First-principles data

## Ti substituting for Si at the (101) twin boundary in C54 TiSi2, 1.24 solute atoms per nm², with a the shortest axis and c the longest
r2SCAN results
remark: not checked against measurements
segregation energy from the same sort of site in bulk TiSi2 (negative if bound) (most stable site): -0.68 eV